First-principles data

crystal	symmetry	system	functional	remark	result
Y3Sc2In2N7	R3m	neutral antisite In on the Sc sublattice (site 1 of 2), 42-atom supercell, referenced to the pure elements	HSE	doubtful: it includes the strain energy of another functional's geometry	formation enthalpy 4.52 eV
In2F3	C2/m	(110) face, film thickness 8.2 Å	r²SCAN	-	surface energy per unit area 0.24 J m-2
quartz-type germanium oxide	-	(10-11) face, film thickness 10.3 Å	r2SCAN+D3(BJ)	-	E_vac − E_CBM 6.41 eV
Pd2TeSe6	P-31m	-	GGA-PBEsol	doubtful: it relaxed to a cell whose proportions differ from the given one's by over 8%	compression modulus 76 GPa